Calculated properties

Q: What does r2SCAN give for a film, in (010) orientation, of TlF (thickness ≈ 9 Å, In substituted for the outermost Tl)?
A: The electron affinity is 3.06 eV.

Q: What does HSE06 give for rhombohedral CdInPSe (11-20) in R3m (film thickness 6.3 Å)?
A: The electron affinity is 3.93 eV.

Q: What does HSE06+D3 give for an isolated sheet of rhombohedral Sr<sub>2</sub>SeBr<sub>2</sub> in R-3m (layer count 2)?
A: The electron affinity is 2.92 eV.

Task: estimate the r2SCAN+rVV10 result for an isolated sheet of monoclinic PbSnS<sub>2</sub> in P2<sub>1</sub>/c (1 monolayer).
Answer: electron affinity 2.76 eV